Simulation summary

Formula; Case; Method; Remark; Spin density integrated over the atom's Voronoi cell [electrons]
alpha-aluminium oxide; Y–vacancy defect pair (YAl–VAl), charge 0, spin 1/2, about C1 symmetry, nucleus: Y with 7 O at 2.09 to 2.83 Å, part of the defect, 7.11 Å from the atom with the most spin; HSE06; a lower, rearranged state exists; 0.000